With r2SCAN+rVV10 with HSE06 band edges, we obtain for F$\bar{4}$3m ZnS(110) with a R$\bar{3}$m B$_{13}$C$_{2}$(01$\bar{1}$2) overlayer (remark: this method failed a lab check: a barrier's change between two metals on one substrate) a Schottky barrier height for electrons of 2.06 eV and a Schottky barrier height for holes of 1.35 eV.

With r2SCAN with HSE06 band edges, we obtain for Sn on AlGaSb$_{2}$(110) (remark: this method failed a lab check: a barrier's change between two contacts on one III–V crystal; this method failed a lab check: a barrier's change between two nitrides or other such compounds on Si or Ge) a Schottky barrier height for electrons of 0.46 eV and a Schottky barrier height for holes of 0.39 eV.